Simulation summary

Ti-doped 4H-SiC (P6₃mc, 3.0×10²¹ cm⁻³, 6.25% of C sites substituted), periodically repeated neutral dopants, k site coordinated by 4 Si, r2SCAN lattice constants of the pristine host, site symmetry m, no SOC by HSE06 on r2SCAN geometries (remark: not checked against measurements; the structure may be peculiar to so small a cell) => calculated mean energy of the lowest Ti d level in the gap (above the valence band edge) 0.920 eV, calculated bottom of the lowest Ti d level in the gap (above the valence band edge) 0.69 eV, calculated top of the lowest Ti d level in the gap (above the valence band edge) 1.20 eV, filling of the lowest Ti d level in the gap 100 %, share on Ti of the lowest Ti d level in the gap 37 %